Relaxed structures from a DFT study of CHCHNH adsorbed on Al-terminated NiAl(100)

They can include metastable forms and reference structures, such as a clean host or a free molecule. Learned potentials proposed many of the starting structures, and made any amorphous part.

A slab (Al48C2H3NNi36), relaxed in rev-vdW-DF2 with the first 48 atoms held:
90
Lattice="10.3862 0 0 -3.9947 9.5872 0 0 0 25" pbc="T T F"
Al 1.997 0.4 6
Al 5.992 1.198 6
Al -0.399 1.997 6
Al 3.595 2.796 6
Al 7.59 3.595 6
Al 1.198 4.394 6
Al 5.193 5.193 6
Al -1.198 5.992 6
Al 2.796 6.791 6
Al 6.791 7.59 6
Al 0.399 8.389 6
Al 4.394 9.188 6
Ni 0 0 7.44
Ni 3.995 0.799 7.44
Ni 7.989 1.598 7.44
Ni 1.598 2.397 7.44
Ni 5.593 3.196 7.44
Ni -0.799 3.995 7.44
Ni 3.196 4.794 7.44
Ni 7.19 5.593 7.44
Ni 0.799 6.392 7.44
Ni 4.794 7.19 7.44
Ni -1.598 7.989 7.44
Ni 2.397 8.788 7.44
Al 1.997 0.4 8.881
Al 5.992 1.198 8.881
Al -0.399 1.997 8.881
Al 3.595 2.796 8.881
Al 7.59 3.595 8.881
Al 1.198 4.394 8.881
Al 5.193 5.193 8.881
Al -1.198 5.992 8.881
Al 2.796 6.791 8.881
Al 6.791 7.59 8.881
Al 0.399 8.389 8.881
Al 4.394 9.188 8.881
Ni 0 0 10.321
Ni 3.995 0.799 10.321
Ni 7.989 1.598 10.321
Ni 1.598 2.397 10.321
Ni 5.593 3.196 10.321
Ni -0.799 3.995 10.321
Ni 3.196 4.794 10.321
Ni 7.19 5.593 10.321
Ni 0.799 6.392 10.321
Ni 4.794 7.19 10.321
Ni -1.598 7.989 10.321
Ni 2.397 8.788 10.321
Al 2.021 0.376 11.746
Al 6.816 7.573 11.749
Al 4.368 9.206 11.75
Al 5.984 1.208 11.813
Al -0.427 2.009 11.753
Al 3.627 2.791 11.756
Al 7.598 3.589 11.815
Al 1.177 4.418 11.767
Al 5.213 5.173 11.751
Al -1.189 5.98 11.811
Al 2.768 6.809 11.75
Al 0.394 8.393 11.813
Ni 1.603 2.389 13.061
Ni 3.193 4.82 13.138
Ni 4.796 7.195 13.092
Ni 6.377 9.575 13.135
Ni 8.014 1.578 13.333
Ni 5.578 3.212 13.344
Ni 7.163 5.599 13.261
Ni -1.616 7.977 13.305
Ni 2.413 8.786 13.256
Ni 3.949 0.857 13.4
Ni -0.734 3.953 13.395
Ni 0.82 6.376 13.361
Al 1.911 0.417 14.56
Al -0.322 1.926 14.605
Al 3.506 2.887 14.614
Al 5.143 5.257 14.607
Al 2.871 6.793 14.604
Al 6.722 7.605 14.615
Al 0.408 8.398 14.648
Al 4.438 9.124 14.62
Al 6.007 1.186 14.659
Al 7.59 3.608 14.654
Al 1.283 4.366 14.664
Al -1.227 5.99 14.652
N 0.881 1.38 16.14
C 2.155 3.471 16.287
H 0.513 0.649 16.761
C 1.687 2.289 16.829
H 2.742 4.066 17.001
H 1.966 1.981 17.846

A slab (Al48C2H3NNi36), relaxed in rev-vdW-DF2 with the first 48 atoms held:
90
Lattice="10.3862 0 0 -3.9947 9.5872 0 0 0 25" pbc="T T F"
Al 1.997 0.4 6
Al 5.992 1.198 6
Al -0.399 1.997 6
Al 3.595 2.796 6
Al 7.59 3.595 6
Al 1.198 4.394 6
Al 5.193 5.193 6
Al -1.198 5.992 6
Al 2.796 6.791 6
Al 6.791 7.59 6
Al 0.399 8.389 6
Al 4.394 9.188 6
Ni 0 0 7.44
Ni 3.995 0.799 7.44
Ni 7.989 1.598 7.44
Ni 1.598 2.397 7.44
Ni 5.593 3.196 7.44
Ni -0.799 3.995 7.44
Ni 3.196 4.794 7.44
Ni 7.19 5.593 7.44
Ni 0.799 6.392 7.44
Ni 4.794 7.19 7.44
Ni -1.598 7.989 7.44
Ni 2.397 8.788 7.44
Al 1.997 0.4 8.881
Al 5.992 1.198 8.881
Al -0.399 1.997 8.881
Al 3.595 2.796 8.881
Al 7.59 3.595 8.881
Al 1.198 4.394 8.881
Al 5.193 5.193 8.881
Al -1.198 5.992 8.881
Al 2.796 6.791 8.881
Al 6.791 7.59 8.881
Al 0.399 8.389 8.881
Al 4.394 9.188 8.881
Ni 0 0 10.321
Ni 3.995 0.799 10.321
Ni 7.989 1.598 10.321
Ni 1.598 2.397 10.321
Ni 5.593 3.196 10.321
Ni -0.799 3.995 10.321
Ni 3.196 4.794 10.321
Ni 7.19 5.593 10.321
Ni 0.799 6.392 10.321
Ni 4.794 7.19 10.321
Ni -1.598 7.989 10.321
Ni 2.397 8.788 10.321
Al 5.988 1.211 11.746
Al 7.56 3.61 11.742
Al 1.996 0.381 11.814
Al -0.386 1.976 11.752
Al 3.559 2.789 11.782
Al 1.206 4.385 11.772
Al 5.204 5.205 11.788
Al -1.209 6.003 11.783
Al 2.812 6.786 11.752
Al 6.819 7.605 11.816
Al 0.378 8.386 11.764
Al 4.423 9.186 11.754
Ni -0.828 3.95 13.122
Ni 2.417 8.821 13.119
Ni 4.032 0.767 13.242
Ni 8 1.588 13.218
Ni 5.53 3.18 13.19
Ni 0.816 6.387 13.17
Ni 4.798 7.205 13.227
Ni 10.358 0.065 13.337
Ni 3.178 4.813 13.304
Ni 1.533 2.416 13.356
Ni 7.246 5.649 13.383
Ni -1.527 7.897 13.434
Al 7.515 3.569 14.499
Al 2.039 0.388 14.62
Al 6.018 1.196 14.618
Al 3.593 2.771 14.623
Al 5.184 5.192 14.614
Al 2.792 6.855 14.592
Al 0.511 8.372 14.626
Al 4.342 9.178 14.613
Al -0.459 2.058 14.672
Al 1.201 4.452 14.653
Al -1.078 5.829 14.722
Al 6.765 7.643 14.663
C 0.062 4.916 16.287
N -0.712 2.607 16.503
C -0.456 3.818 17.011
H 0.385 5.728 16.956
H 9.26 1.959 17.176
H -0.675 3.94 18.083
